Calculated properties

With DFT-PBEsol, we obtain for tetragonal Li₂BaSiS₄ (space group I4̄2m) an energy of formation of -1.43 eV/atom.
Calculations on trigonal Li₂MgS₂ (space group P3̄m1) with hybrid DFT (HSE06) yield an energy of formation of -1.49 eV/atom.
With DFT (r2SCAN), we obtain for trigonal Sc₄Zr₃Ge₂N₁₀ (space group P3̄m1) an energy of formation of -1.57 eV/atom.
With r²SCAN+rVV10, we obtain for HfTe3 (space group P21/m) an energy of formation of -0.73 eV/atom.
Calculations on monoclinic K₃NaNi₂O₄ (space group C2/m) with r²SCAN+U yield an energy of formation of -1.26 eV/atom.
With hybrid DFT (HSE06), we obtain for ZnBe4Te4Se (space group R3m) an energy of formation of -0.58 eV/atom.
Calculations on monoclinic BaLaNb₂O₃N₃ (space group Pc) with hybrid DFT (HSE06) yield an energy of formation of -2.16 eV/atom.
With DFT (r2SCAN), we obtain for monoclinic Ca₂Bi₂TiTa₂O₁₂ (space group Pc) an energy of formation of -2.83 eV/atom.